[LAK on r2SCAN geometries] amorphous indium gallium zinc oxide with an atomic ratio of In:Ga:Zn = 10:1:1, O atom (neighbours Ga at 1.83 Å (which has 3 O), In at 2.16 Å (5 O), In at 2.29 Å (5 O); 2.95 Å from the defect) at an O vacancy (charge +1; the missing O was bonded to 3 In and 1 Ga; nearest metals Ga at 1.9 Å, In at 2.3 Å, In at 2.5 Å, In at 2.8 Å and In at 3.5 Å) (remark: a learned potential made the glass; this form is never the stable one in HSE06): site-projected s spin magnetisation (PAW sphere) = 0.005 electrons, np↑ − np↓ within the atomic PAW sphere = 0.064 electrons
[RPBE on rescaled r2SCAN geometries] Mo [Im-3m, #229], unsupported (100) film with a thickness of 0.16 nm, made, 1-atomic-layer slab (remark: this method missed its lab check on elements' work functions; the relaxation wasn't fully converged): electron work function = 4.10 eV
[a collision-limit estimate on CCSD(T)//PBE0-D3(BJ)] the gas-phase reaction BMe(NH2)2 → B(NH2)2 + Me (remark: not checked against measurements): log10 of an upper bound on the high-pressure rate constant in s⁻¹ at 200 °C = -29.6, log10 of an upper bound on the high-pressure rate constant in s⁻¹ at 300 °C = -21.1, log10 of an upper bound on the high-pressure rate constant in s⁻¹ at 400 °C = -15.2
[CCSD(T)//ωB97X-D3(BJ)] gaseous OF2, name: oxygen difluoride: IP_ad = 13.08 eV
[ωB97X-D3(BJ)] gas-phase oxidative addition Ru(cod)(CO)2 + NH3 → RuH(NH2)(cod)(CO)2, cod: 1,5-cyclooctadiene: reaction entropy change ΔS at 298 K and a pressure of 1 bar = -161.8 J/(mol K), ZPE contribution to the enthalpy of reaction = 5.6 kJ mol⁻¹
[GGA-PBEsol] wurtzite Al0.83Sc0.17N with 16.7% La on the cation sublattice, zero stress, one Al32Sc8La8N48 special quasirandom structure (SQS): clamped static relative permittivity perpendicular to the c axis = 13.15, static dielectric constant parallel to c at constant strain, ε∥^S = 16.34
[r2SCAN+rVV10] Gd-doped, O-deficient tetragonal ZrO2 (P42/nmc) with Gd on 6.25% of cation sites and compensating vacancies on 1.56% of O sites, epitaxially strained to the (001) plane of the polar phase at -1% biaxial strain, in its own lowest-energy orientation, single Zr30Gd2O63 SQS: Born effective charge Z* of Gd (average) = 4.07 e, Born effective charge Z* of Zr (average) = 5.42 e, Born effective charge Z* of O (average) = -2.71 e
[LAK on r2SCAN geometries] amorphous indium gallium zinc oxide with an atomic ratio of In:Ga:Zn = 4:2:3, O atom (bonded to 3 In and 1 Zn at 2.12 to 2.26 Å), quenched structure 4, no defects (remark: such values missed their lab check; a learned potential made the glass): C_Q(¹⁷O) = -3.26 MHz
[r2SCAN on r2SCAN+rVV10 geometries] Si-rich hydrogenated amorphous silicon nitride (a-SiN:H, 13 at.% H, Si52N56H16 supercell), reaction Si-Si + H2O → Si-OH + H-Si of one molecule with one Si-Si bond, arithmetic mean across 3 typical bonds (remark: the same calculation in r2SCAN+rVV10 missed its lab check on reaction energies; the glass is a bond-switching model; many such bonds gave no path; at some sites the attacked bond doesn't fully break): energy of reaction from the separated gas molecule and glass, negative when energetically favored = 0.18 eV
[rev-vdW-DF2] SiF2CH3(a) → SiFCH3(a) + F(a) on the Si-terminated (10-12) face of TaSi2 (remark: not checked against measurements): ΔE_rxn (species adsorbed separately) = 0.29 eV
[r2SCAN+rVV10] perovskite CaHfO3, (111) film at +2% biaxial strain, space group P21/c (remark: not checked against measurements): average length of the bonds to calcium = 2.464 Å, minimum first-shell bond length R_min of Ca = 2.340 Å, effective CN of Ca atoms = 6.4, Δr_max(Ca) from the ideal site = 0.30 Å, average length of the bonds to hafnium = 2.088 Å, minimum first-shell bond length R_min of Hf = 2.077 Å
[RPBE//rev-vdW-DF2] CH3NH2* → CH2NH2* + H* on N/Ti-terminated TiN(100): activation barrier relative to the adsorbed reactant = 1.76 eV, saddle-point energy with respect to the gaseous reactant = 1.40 eV
[transition-state theory on optB88-vdW//r2SCAN+rVV10 (no better than guessing on published processes)] Ru(0001) (bare) against a-Si3N4 terminated by NH2 at 4.3 per nm² and NH at 4.3 per nm², initial uptake of bis(2,4-dimethylpentadienyl)ruthenium after the inhibitor aniline (100 Pa; a layer with a one-molecule gap in each cell wherever it stays), precursor partial pressure 10 Pa (remark: r2SCAN+rVV10 missed its lab check on sticking probabilities; first steps on ideal surfaces, not a film's selectivity; one patch of a glass that a learned potential made; the slab has a lower form; this approach missed its lab check on selectivity; uptake on Ru(0001) may be too high): log10 of the uptake rate ratio of Ru(0001) to Si3N4 at 150 °C = 10.4, log10 of the uptake rate ratio of Ru(0001) to Si3N4 at 250 °C = 8.1, log10 of the uptake rate ratio of Ru(0001) to Si3N4 at 350 °C = 6.8
[r²SCAN] amorphous In-Ga-Zn oxide (In:Ga:Zn = 3:1:2), O atom (bonded to 1 In and 2 Zn at 1.92 to 2.04 Å), defect-free, quenched sample 7 (remark: such values missed their lab check; a learned potential made the glass): C_Q(¹⁷O) = 3.07 MHz, asymmetry ηQ of the quadrupole coupling tensor = 0.64
[r2SCAN-D4//ωB97X-D3(BJ)] reaction LaCl3(NH3)(g) + e⁻ → LaCl3(g) + NH3⁺(g) + 2e⁻ (remark: not checked against measurements): thermodynamic threshold energy at 0 K = 11.13 eV
[ωB97M-V//ωB97X-D3(BJ)] gas-phase dissociation Sn(allyl)2⁻ (rearranged) → Sn(allyl)⁻ (rearranged) + allyl (remark: not checked against measurements): dissociation energy at 0 K = 1.85 eV
[harmonic transition-state theory on r2SCAN+rVV10//rev-vdW-DF2] the reaction AlCl2* + CoCl2* → AlCl3* + CoCl* on Al/Co-terminated CoAl(110) (remark: the same calculation in rev-vdW-DF2 missed its lab check on barriers; the energy of spin polarization is rev-vdW-DF2's; the program warned about an electronic state; may be too high, as its change with spin is borrowed; only an estimate, as no saddle converged; the slab's lower magnetic state isn't used): log10 k_fwd (s⁻¹ per site, unit coverages) at 200 °C = 7.8, log10 k_fwd (s⁻¹ per site, unit coverages) at 300 °C = 8.7, log10 k_fwd (s⁻¹ per site, unit coverages) at 400 °C = 9.3, log10 of the site-normalized backward rate constant in s⁻¹ at unit coverages, 300 °C = 10.0
[LC-ωPBE-D3(BJ)/SMD//B3LYP-D4 with no outer waters] the aqueous equilibrium [Zn(H2O)6]²⁺ + C6H5N3 ⇌ [Zn(C6H5N3)(H2O)5]²⁺ + H2O, ligand, in any protonation state: benzotriazole (remark: the same calculation in ωB97M-V/SMD missed its lab check; the method's mean absolute error on like measurements is 8.8 log units): log K for binding at 25 °C = 0.7
[r²SCAN] Ta [Im-3m, #229], [111] tensile test at a constant confining pressure of 8 GPa, other stresses relaxed, stress and strain measured from the hydrostatically compressed state (remark: past the first instability in r2SCAN): interatomic distance for the most elongated Ta–Ta neighbor pair under 22.5% tensile strain = 3.461 Å, interatomic distance for the most elongated Ta–Ta neighbor pair under 25% tensile strain = 3.532 Å, interatomic distance for the most elongated Ta–Ta neighbor pair under 27.5% tensile strain = 3.602 Å, interatomic distance for the most elongated Ta–Ta neighbor pair under 30% tensile strain = 3.673 Å, interatomic distance for the most elongated Ta–Ta neighbor pair under 32.5% tensile strain = 3.743 Å, interatomic distance for the most elongated Ta–Ta neighbor pair under 35% tensile strain = 3.814 Å
[RPBE] 4-atom Pt cluster on the Ru(0001) surface, unreacted with the surface (remark: the same calculation in r2SCAN+rVV10 missed its lab check; a larger cell may hold a lower, longer shape): energy of the heaped or upright form less the flat-lying form = 0.92 eV
[ωB97M-V//ωB97X-D3(BJ)] gaseous IrCl3(NH2), name: amidotrichloroiridium: ΔE_elec (quartet − doublet) = 0.18 eV
[optB88-vdW//r2SCAN+rVV10] a-SiO2 with an OH site density of 4.1 sites/nm², reaction [C6H5O3P]H* + MoCl5 → [C6H5O3P]MoCl4* + HCl at a full inhibitor layer of phenylphosphonic acid (bound by PhPO3H2 + OH* → PC6H6O3* + H2O; 3.4 per nm²), less one molecule per cell,, 1.45 nm² supercell (remark: not checked against measurements; a chelated product may be lower; one patch of a glass that a learned potential made; the slab has a lower form): reaction energy between isolated reactants and isolated products = 0.18 eV
[HSE06-D3(BJ)//r2SCAN+rVV10] β-Si3N4(0001), surface coverage 6.0 NH2 nm⁻² and 6.0 NH nm⁻², reaction N-Zr(C5H5)(NMe2)2* + NH3 → N-Zr(C5H5)(NH2)(NMe2)* + HNMe2 (co-reactant's ligand exchange; following N-H* + ZrCp(NMe2)3 → N-Zr(C5H5)(NMe2)2* + HNMe2; the grafted Zr is bonded to one NH of the surface), 1.50 nm² surface cell (remark: not checked against measurements): reactant adsorption energy (negative if bound) = -0.32 eV, energy of the separated products relative to the separated reactants = 0.14 eV, best-site reaction energy including product desorption, from separated reactants to separated products (best of the sites found) = -0.10 eV, reaction energy to the adsorbed product state, referenced to the separated reactants, before desorption = 0.10 eV, energy needed to release the adsorbed product into the gas phase = 0.04 eV
[r²SCAN] HfZrO4 [Pc, #7], (F_O–v_O) defect complex, orthorhombic (polar), alternating (001) atomic layers of Hf and Zr, defect charge +1, site 1 bond lengths O–Hf 2.12–2.24 Å (×2) and O–Zr 2.15–2.26 Å (×2), site 2 bond lengths O–Hf 2.04–2.13 Å (×2) and O–Zr 2.17 Å (×1): net Bader charge of one hafnium atom located 1.3 Å from the centre of the defect = 2.33 e, net Bader charge of one oxygen atom located 1.9 Å from the centre of the defect = -1.36 e, net Bader charge of one oxygen atom located 2.2 Å from the centre of the defect = -1.33 e, net Bader charge of one oxygen atom located 2.7 Å from the centre of the defect = -1.32 e, net Bader charge of one hafnium atom located 2.9 Å from the centre of the defect = 2.66 e, net Bader charge of one zirconium atom located 2.9 Å from the centre of the defect = 2.54 e